{"compound": "rhombohedral Se6Sn5", "space_group": "R-3m", "system": "+2% (0001) biaxial strain, out-of-plane dimension fixed", "method": "r2SCAN+rVV10", "mean nearest-neighbour distance [Å]": 2.853, "shortest Sn–X distance (X in the first shell) [Å]": 2.793, "largest Sn–ligand distance in the first coordination shell [Å]": 3.234}
{"compound": "P2Se", "space_group": "P-3m1", "method": "rev-vdW-DF2", "DOS within ~0.2 eV of EF [states/eV per atom]": 0.083}
{"compound": "Eu2In6Cd", "space_group": "P-3m1", "method": "GGA-PBEsol", "ΔEf [eV per atom]": -0.4}
{"compound": "orthorhombic As4Rb4TiZr", "space_group": "I222", "system": "in the unit cell of Rb4ZrTiSb4", "method": "DD-RSH-CAM", "theoretical smallest direct gap [eV]": 1.506}